Simulation summary

Formula & Space group & Method & Formation energy per atom [eV atom⁻¹] \\
\hline
CaCd₂ & Imma, No. 74 & r²SCAN & -0.37 \\
GaSiO₃ & P3̄1m, No. 162 & r²SCAN & -2.46 \\